DFT results

Within r²SCAN, AuMgBa₂ (#123) is found to have an interband ε2 (0.5 eV) of 28, an interband ε2 (0.75 eV) of 22, an interband ε2 (1 eV) of 18, an interband ε2 (1.25 eV) of 11, an interband ε2 (1.5 eV) of 7.9 and an interband ε2 (2 eV) of 10.

Within r²SCAN, Rh₃Hf₂Ca (#123) is found to have an interband ε2 (3 eV) of 9.4 and an interband ε2 (5 eV) of 12.

Rh₂Hf₂La (#139) was studied in r²SCAN, where its interband ε2 (0.5 eV) equals 53, its interband ε2 (0.75 eV) equals 30, its interband ε2 (1 eV) equals 27, its interband ε2 (1.25 eV) equals 24, its interband ε2 (1.5 eV) equals 25 and its interband ε2 (2 eV) equals 20.

Within r²SCAN, ZnCuSc₂ (#225) is found to have an interband ε2 (3 eV) of 9.7 and an interband ε2 (5 eV) of 8.9.